{"formula": "Pb3Ge5Se2Te6", "sg": "Cm", "xc": "HSE06", "calculated bandgap energy [eV]": 0.77}